{"compound": "Fe2Pd8Sb", "space_group": "C2/m, no. 12", "method": "HSE03", "density of states within about 0.4 eV of the Fermi level [states/eV per atom]": 0.424, "spin polarisation near the Fermi level [%]": -38.71, "largest spin moment on one atom [μB]": 3.748}
{"compound": "In2Pd4SnSbBi2", "space_group": "Cm, no. 8", "method": "optB88-vdW", "volume [Å³/atom]": 23.8}
{"compound": "VHf3NbC5", "space_group": "Imm2", "system": "(010) surface, 4.5 Å film", "method": "DFT-PBEsol", "surface energy [J/m2]": 1.91}
{"compound": "Y3RhNi", "space_group": "P21/m, no. 11", "system": "(1 1 0) slab, 13.7 Å thin film", "method": "DFT-PBEsol", "work function [eV]": 2.96}
{"compound": "Ti2GeN", "space_group": "R-3m", "system": "neutral Ti vacancy, 28-atom cell", "method": "hybrid DFT (HSE06)", "density of states within about 0.4 eV of the Fermi level [states/eV per atom]": 0.428}
{"compound": "La6NSe3S2", "space_group": "C2/m, no. 12", "system": "neutral La vacancy (site 1 of 2), supercell size: 36 atoms, reference: pure elements", "method": "DFT-PBEsol", "formation energy [eV]": 2.84}
{"compound": "Y8SnSb3Te4", "space_group": "R-3m", "system": "neutral Te-on-Sb antisite, 32-atom cell, from the pure elements", "method": "DFT (r2SCAN)", "formation energy [eV]": -0.17}
{"compound": "ScHf4N4", "space_group": "I4/m, no. 87", "system": "(0 0 1) slab, 6.7 Å thin film", "method": "DFT-PBEsol", "density of states within about 0.2 eV of the Fermi level [states/eV per atom]": 0.489}
{"compound": "RbHS (rubidium hydrosulfide)", "space_group": "R3m, no. 160", "system": "(11-20) slab, 15.5 Å thin film", "method": "r²SCAN+D3(BJ)", "electron affinity [eV]": 1.25}
{"compound": "FePd5Cu6", "space_group": "Immm, no. 71", "system": "(0 0 1) slab, 5.7 Å thin film", "method": "DFT-PBEsol", "mean distance to the nearest neighbour [Å]": 2.537, "distance between the film's outermost nuclei [Å]": 3.924, "shortest distance between two atoms [Å]": 2.497}
{"compound": "Y2ScTi3Pt3", "space_group": "Amm2, no. 38", "method": "rev-vdW-DF2", "density of states within about 0.4 eV of the Fermi level [states/eV per atom]": 1.046}
{"compound": "InGa2Al2B3P8", "space_group": "P2, no. 3", "method": "MACE-MPA-0 (machine-learned potential)", "shear modulus (Hill average) [GPa]": 40.16, "Young's modulus (Hill average) [GPa]": 104.1, "highest zone-centre vibration of the computed cell [cm⁻¹]": 503.0, "energy of mixing from Ga3Al2B3P8 and In3Al2B3P8 in the P222 structure [meV/atom]": 1.889, "Poisson's ratio (Hill average)": 0.296, "Vickers hardness (empirical estimate) [GPa]": 6.065}
{"compound": "Ca2Pd4Ga3Sb", "space_group": "P-4m2, no. 115", "system": "neutral Ga vacancy (4-fold site), periodic cell with 30 atoms", "method": "r²SCAN+SOC", "density of states within about 0.4 eV of the Fermi level [states/eV per atom]": 0.446}
{"compound": "Ca2CdSb2", "space_group": "Pnma, no. 62", "system": "(1 0 0) slab, 10.7 Å thin film", "method": "DFT (r2SCAN)", "surface energy [J/m2]": 0.44}
{"compound": "ordered Al0.5Ga0.5GeS3", "space_group": "P312, no. 149", "method": "r²SCAN+D3(BJ)", "onset of strong absorption (10 per μm) [eV]": 2.484, "reflectance at 589 nm [%]": 27.01, "refractive index at 589 nm": 3.164, "extinction coefficient at 589 nm": 0.002, "refractive index at 193 nm": 2.570, "extinction coefficient at 193 nm": 1.883}
{"compound": "scheelite-type LiBiF4", "system": "(0 0 1) slab, 11.2 Å thin film", "method": "DFT-PBEsol", "surface energy [J/m2]": 0.55}
{"compound": "Be17Hf2", "space_group": "R-3m, no. 166", "system": "Zr-for-Hf substitution, on 1 of 4 sublattice sites", "method": "r²SCAN+SOC", "substitution energy [eV]": -0.12}
{"compound": "ZnIn3AsSe4", "space_group": "P1, no. 1", "system": "neutral Se vacancy (site 4 of 4), periodic cell with 36 atoms", "method": "RS-DDH+SOC", "calculated widest gap near the Fermi level [eV]": 1.897, "calculated gap between filled and empty levels [eV]": 1.897}
{"compound": "FeNiGa2", "space_group": "P4/mmm, no. 123", "system": "Si-for-Ga substitution, on 1 of 16 sublattice sites", "method": "r²SCAN+rVV10", "substitution energy [eV]": -0.27}
{"compound": "ordered Ga0.5Al0.5As0.75Sb0.25", "space_group": "Cmm2, no. 35", "system": "Si-for-As substitution (site 1 of 2), on 1 of 12 sublattice sites", "method": "DFT (r2SCAN)", "lattice constant a [Å]": 8.193, "lattice constant b [Å]": 8.202, "lattice constant c [Å]": 5.792, "mean distance from the doped site to its 4 nearest neighbours [Å]": 2.427, "change in volume per atom [%]": -0.093}
{"compound": "Y3LuCu4C4", "space_group": "I-42m, no. 121", "method": "DFT-PBEsol", "formation energy [eV/atom]": -0.19}
{"compound": "RuAl8", "space_group": "I4/mmm, no. 139", "system": "(0 0 1) slab, 7.8 Å thin film", "method": "DFT (LDA)", "remark": "doubtful: it includes the strain energy of another functional's geometry", "surface energy [J/m2]": 1.41}
{"compound": "Ti2ZrMoSe8", "system": "neutral Se vacancy (next to 1 Mo and 2 Ti) in a sheet, 24-atom cell, from the pure elements", "method": "DFT (r2SCAN)", "formation energy [eV]": 1.55}
{"compound": "Y2PtAg", "space_group": "P4/mmm, no. 123", "method": "DFT (r2SCAN)", "lattice constant a [Å]": 3.545, "lattice constant c [Å]": 7.133, "density [g/cm³]": 8.903, "mean distance to the nearest neighbour [Å]": 3.050, "shortest distance between two atoms [Å]": 3.022}
{"compound": "ordered Sr0.75Ca0.25PdP", "space_group": "Pmm2, no. 25", "method": "DFT-PBEsol", "remark": "doubtful: the cell and its end members may not have kept one structure", "energy of mixing from CaPdP and SrPdP in the Pmc21 structure [meV/atom]": 7.636}
{"compound": "LaNiCuGa", "space_group": "R3m, no. 160", "system": "(11-20) slab, 6.3 Å thin film", "method": "r²SCAN+rVV10", "density of states within about 0.2 eV of the Fermi level [states/eV per atom]": 0.755}
{"compound": "BaPt2As2", "space_group": "I4/mmm, no. 139", "system": "neutral As vacancy (4-fold site), supercell size: 30 atoms, reference: pure elements", "method": "DFT-PBEsol", "formation energy [eV]": 1.51}
{"compound": "GeAs2Te4", "space_group": "R-3m", "system": "Fe substituting for Ge, 25% Fe", "method": "mBJ", "net spin moment of the cell [μB]": 4, "largest spin moment on one atom [μB]": 3.215}
{"compound": "Ni8ZnSi2", "space_group": "Immm", "system": "(001) surface, 5.3 Å film", "method": "DFT (r2SCAN)", "density of states within about 0.2 eV of the Fermi level [states/eV per atom]": 0.872, "spin polarisation near the Fermi level [%]": -62.28, "largest spin moment on one atom [μB]": 0.678}
{"compound": "TaNb5C3", "space_group": "R3", "system": "Mo substituting for Ta, 1 in 4", "method": "PET-OMat-S (machine-learned potential)", "substitution energy [eV]": 0.69}
{"compound": "BiGaO3", "space_group": "R-3, no. 148", "system": "N-for-O substitution, on 1 of 24 sublattice sites", "method": "DFT (r2SCAN)", "lattice constant a [Å]": 5.142, "lattice constant c [Å]": 20.45, "mean distance from the doped site to its 3 nearest neighbours [Å]": 2.043, "change in volume per atom [%]": 0.733}
{"compound": "Sc3SnN2", "space_group": "P63/mmc", "system": "neutral Sc-on-Sn antisite, 36-atom cell", "method": "r²SCAN+SOC", "density of states within about 0.4 eV of the Fermi level [states/eV per atom]": 0.380}